compound  space group  theory  volume per atom [A^3/atom]
CuAu2AsSe4  I-42m, #121  r2SCAN meta-GGA  24.2